DFT results

r²SCAN+rVV10 predicts that a vacuum-separated Hf0.5Zr0.5O2 (011) slab containing 8 cation planes and constructed from the non-centrosymmetric orthorhombic structure (space group Pca2_1) (polar axis: c, cation order: alternating Hf/Zr planes, biaxial strain: -1.5%, adsorbates: none) (remark: not checked against measurements; it may have no barrier to the lower form; only metastable) has a ⟨d_bond⟩ in cation layer 7 from the P+ face of 2.113 Å and a ⟨d_bond⟩ in cation layer 8 from the P+ face of 2.078 Å.